First-principles data

W3Ta5 [P2/m], at the lattice parameters of W3Mo5
functional: PW91
density of electronic states g(E) within roughly 0.2 eV on either side of the Fermi level: 0.730 states/eV per atom

Ce3ZrO8 [C2/m], external pressure of 10 GPa
functional: PBEsol
lowest zone-center optical phonon frequency (negative if imaginary): 98.99 cm-1

MgZnTe2 [R3m]
functional: PBEsol
lowest zone-center optical phonon frequency (negative if imaginary): 39.19 cm-1

GeSSe, ultrathin sheet, at the lattice parameters of SnSSe
functional: PBE
remark: doubtful
CBM effective mass: 0.33 mₑ

TiSiC2 [P6_3mc]
functional: MACE-MPA-0 (machine-learned potential)
bulk modulus K: 136 GPa

Mg2ZnO3 [P-3m1]
functional: PBE
reciprocal of the direction-averaged inverse hole effective mass: 1.083 mₑ

BaGe6N8 [Imm2]
functional: PET-MAD-S 1.6 (machine-learned potential)
bulk modulus K: 123 GPa

In2Ga2SbP3 [Cmm2]
functional: PBE
longest P bond length in the first coordination shell: 2.608 angstrom

CuAsO2 [P21/m], at 4 GPa
functional: PET-OMAD-S (machine-learned potential)
ΔH relative to P3m1: -289.4 meV/atom

Cd2I3Cl [R-3m], +1.6% biaxial strain in the (0001) plane
functional: vdW-DF-cx
computed energy gap: 1.91 eV

Ta2NbGe3Si3 [C2], +1.5% strain applied along the [100] axis
functional: PBEsol
lattice constant a: 4.923 angstrom
lattice parameter b: 8.388 angstrom
cell parameter along the c axis: 6.637 angstrom
theoretical density: 9.174 g/cc
mean nearest-neighbour (NN) spacing: 2.599 angstrom
minimum first-shell distance around Ge: 2.603 angstrom

HfZrN2 [P4/mmm], at the lattice parameters of HfTiN2
functional: r²SCAN
density of electronic states g(E) within roughly 0.2 eV on either side of the Fermi level: 0.270 states/eV per atom
mean Fermi speed: 11.20 10⁵ m/s

ScInN2 [Pmn2_1]
functional: r²SCAN
CBM effective mass: 0.35 mₑ

MoGe [P2_13], (001) biaxial strain, ε = -1%
functional: PBE
computed energy gap: 0.00 eV

Ru2AsS [Pmm2]
functional: PBE
density of electronic states g(E) within roughly 0.2 eV on either side of the Fermi level: 0.501 states/eV per atom
mean Fermi speed: 3.684 10⁵ m/s

GeSc2Se2Te2 [Imm2]
functional: PBEsol
computed smallest valence-to-conduction band gap at the same k-point: 0.197 eV

Mo2TeSe [P3m1]
functional: rev-vdW-DF2
theoretical density: 8.464 g/cc
mean nearest-neighbour (NN) spacing: 2.614 angstrom
lattice constant a: 3.256 angstrom
cell parameter along the c axis: 25.54 angstrom
d_avg (Mo site to first-shell neighbours): 2.693 angstrom

ZnHfO3 [R3c]
functional: SevenNet-l3i5 (machine-learned potential)
bulk modulus K: 146 GPa

Si3Sn [Fm-3m]
functional: PBE
mean atomic volume: 18.3 Å³ per atom

FeNiO2 [R-3m]
functional: PET-OMat-S (machine-learned potential)
mean atomic volume: 10.0 Å³ per atom

TiTaGe2Si2 [F222]
functional: PBEsol
mean atomic volume: 14.9 Å³ per atom

Ba5Fe2Cr3O14 [Cm]
functional: r²SCAN
net spin moment: 0.25 μB per atom

Sc4IrPtGa2 [R-3m]
functional: PBE
density of electronic states g(E) within roughly 0.2 eV on either side of the Fermi level: 0.483 states/eV per atom

Ta2Nb2WC5 [R-3m], (0001) biaxial strain, ε = -2%
functional: r²SCAN
total energy per atom referenced to zero strain: 17.50 meV/atom
direction-averaged in-plane stress σip (positive for tension): -12.82 GPa

half-Heusler ScPdSb [F-43m]
functional: PBE
mean atomic volume: 21.6 Å³ per atom

Hf3Si3N8 [R3]
functional: LDA
remark: doubtful: it includes the strain energy of another functional's geometry
formation energy per atom: -1.71 eV/atom

Ta2MoHg [Fm-3m]
functional: PET-MAD-S 1.6 (machine-learned potential)
formation energy per atom: 0.31 eV/atom

MoNiSi [F-43m]
functional: LDA
lattice constant a: 5.503 angstrom
theoretical density: 7.282 g/cc
mean nearest-neighbour (NN) spacing: 2.383 angstrom

Ge2Sb2S5 [P-3m1], on the lattice of Ge2Ga2S5
functional: PBE
computed energy gap: 0.00 eV

TaWCN [P3m1]
functional: PBEsol
mean atomic volume: 10.5 Å³ per atom

Co3Ta2Si4 [P-3m1]
functional: PBEsol
density of electronic states g(E) within roughly 0.2 eV on either side of the Fermi level: 0.455 states/eV per atom

Re2Mo2SeTe7 [Pm]
functional: rVV10
computed energy gap: 0.00 eV